DFT results

cinnabar (mercury(II) sulfide) (space group No. 154); MN15-L; calculated minimum direct energy gap 2.290 eV [experimental value: band gap = 2.07 eV (red)]
Hf3Sr2O8 (space group No. 12), at 4.5 GPa; GW (G₀W₀@HSE06); calculated minimum direct energy gap 6.925 eV